NbSiC2 (P-4m2, no. 115) | PET-OMAD-S (machine-learned potential) | shear modulus (Hill average): 59.48 GPa | Young's modulus (Hill average): 162.3 GPa | elastic constant C11: 345.5 GPa | elastic constant C12: 80.89 GPa | elastic constant C13: 161.7 GPa | elastic constant C33: 304.3 GPa